First-principles data

Formula  Symmetry  Case  Theory  Remark  Result
HfO2  Pca21  Y atom occupying a Hf lattice site next to a F atom occupying an O lattice site (Y_Hf–F_O), charge +1, spin 1/2, on the O site with 3 Hf at a mean 2.10 Å, about C1 symmetry, nucleus: F with 2 Hf at 2.18 to 2.23 Å, 1 Y at 2.20 Å and 1 O at 2.40 Å, part of the defect, 3.16 Å from the atom with the most spin  PBEsol on HSE06 geometries  the electron may be partly the host's own; in a test radical the isotropic part was over 25% off the all-electron value  ¹⁹F isotropic hyperfine interaction A_iso 0.95 MHz; anisotropic hf coupling A_aniso of ¹⁹F (A∥ = A_iso + 2A_aniso) 1.44 MHz
HfZrO4  Pc  N atom occupying an O lattice site next to a F atom occupying an O lattice site (N_O–F_O), polar orthorhombic phase, Hf and Zr in alternate (001) planes, charge -1, spin 1/2, on the O site with 1 Hf and 2 Zr at a mean 2.11 Å and the O site with 2 Hf and 2 Zr at a mean 2.19 Å, about C1 symmetry, nucleus: F with 2 Zr at 2.17 to 2.33 Å and 1 Hf at 2.25 Å, part of the defect, 2.17 Å from the atom with the most spin  HSE06  in a test radical the isotropic part was over 25% off the all-electron value  ¹⁹F isotropic hyperfine interaction A_iso -3.74 MHz; anisotropic hf coupling A_aniso of ¹⁹F (A∥ = A_iso + 2A_aniso) 8.83 MHz
hexagonal GeO2  -  F atom occupying an O lattice site next to a F atom occupying an O lattice site (F_O–F_O), charge +1, spin 1/2, about C1 symmetry, nucleus: F with 1 Ge at 1.79 Å, part of the defect, 2.18 Å from the atom with the most spin  DD-PBE0 on HSE06 geometries  this charge is never the stable one  ¹⁹F isotropic hyperfine interaction A_iso 782 MHz; anisotropic hf coupling A_aniso of ¹⁹F (A∥ = A_iso + 2A_aniso) 152 MHz; N↑ − N↓ in the atom's Voronoi cell 0.102 electrons
bixbyite Y2O3  -  F atom occupying an O lattice site next to a F atom occupying an O lattice site (F_O–F_O), charge -1, spin 1/2, about C1 symmetry, nucleus: F with 4 Y at 2.34 to 2.49 Å and 1 F at 2.49 Å, part of the defect, 2.34 Å from the atom with the most spin  HSE06  in a test radical the isotropic part was over 25% off the all-electron value  ¹⁹F isotropic hyperfine interaction A_iso 6.77 MHz; anisotropic hf coupling A_aniso of ¹⁹F (A∥ = A_iso + 2A_aniso) 1.71 MHz
low quartz (SiO2)  -  S atom occupying an O lattice site next to a F atom occupying an O lattice site (S_O–F_O), charge 0, spin 1/2, about C1 symmetry, nucleus: F with 1 Si at 1.58 Å, part of the defect, 2.88 Å from the atom with the most spin  DD-PBE0 on HSE06 geometries  this charge is never the stable one  ¹⁹F isotropic hyperfine interaction A_iso -4.18 MHz; anisotropic hf coupling A_aniso of ¹⁹F (A∥ = A_iso + 2A_aniso) 1.27 MHz; N↑ − N↓ in the atom's Voronoi cell 0.001 electrons